DFT results

* the aqueous cleavage of the Si-O bond of Si(OSiH3)2F-OSiH3 (a cluster model of SiO2) by H2SO4, 3 further explicit waters, etchant at 1 mol/L, its parts already together, associative path: LC-ωPBE-D3(BJ)/SMD//B3LYP-D4 (remark: this method missed its lab check) Gibbs free energy of TS3 (Si-O bond cleavage) relative to the separated reactants at 25 °C 73.1 kJ mol⁻¹